Crystal & Space group & System & Theory & Remark & Result \\
\hline
Li2InPb & Fm-3m & - & r²SCAN & doubtful & mean density of states in a window of roughly ±0.2 eV centred on E$_F$ 0.316 states/eV per atom; Fermi-surface average of v$_F$ 11.62 10⁵ m/s \\
VWCN & Pmm2 & on the lattice of TaWCN & GGA-PBE & - & mean density of states in a window of roughly ±0.2 eV centred on E$_F$ 0.160 states/eV per atom; Fermi-surface average of v$_F$ 2.841 10⁵ m/s \\
Nb$_5$Se$_4$ & I4/m & - & DFT-LDA & - & mean density of states in a window of roughly ±0.2 eV centred on E$_F$ 0.574 states/eV per atom \\
hcp zinc & - & uniaxial strain ε = +2% along [0001] & PBE+D3(BJ) & - & mean density of states in a window of roughly ±0.2 eV centred on E$_F$ 0.186 states/eV per atom; uniaxial tensile stress (negative in compression) 2.267 GPa \\